Task: estimate the PBEsol result for Lu3ScTi2Co6 [Cm].
Answer: net magnetization 0.2 μB/atom

Task: estimate the revTPSS result for MgVO3 [Cmcm, no. 63].
Answer: net magnetization 0.2 μB/atom

Task: estimate the LDA result for β-titanium tribromide (at 1 GPa).
Answer: net magnetization 0.0 μB/atom

Q: What does PBEsol+U give for Ba2SrMn2O8 [R-3m, no. 166] (+1.5% biaxial strain in the (0001) plane)?
A: The net magnetization is 0.3 μB/atom.

Task: estimate the r2SCAN result for CoW [Pm-3m, no. 221] (remark: not the ground state).
Answer: net magnetization 1.2 μB/atom

Q: What does vdW-DF-cx give for Fe6IrRh2Au3 [C2/m, no. 12]?
A: The net magnetization is 1.7 μB/atom.

Q: What does HLE17 give for MgVBr4 [P2/m, no. 10]?
A: The net magnetization is 0.5 μB/atom.

Task: estimate the PBEsol result for stannite-type Cu2MnGeSe4.
Answer: net magnetization 0.6 μB/atom